Calculated properties

Compound  Symmetry  Method  Result
magnesium copper germanide (Mg₃Cu₄Ge₄)  Immm  r²SCAN  mean Bader charge (Mg) 1.63 e; mean Bader charge (Cu) -0.25 e; mean Bader charge (Ge) -0.97 e
C₁₃H₁₂N₂O₂  Cc  r2SCAN+rVV10 shifted to the HSE06 gap  onset of direct absorption at 1 per μm 3.74 eV; computed onset above band gap 0.01 eV; onset of direct absorption at 10 per μm 3.79 eV; direct absorption at 589 nm 0.00 per μm; efficiency of an ideal solar cell 0.5 μm thick by direct absorption 0.4 %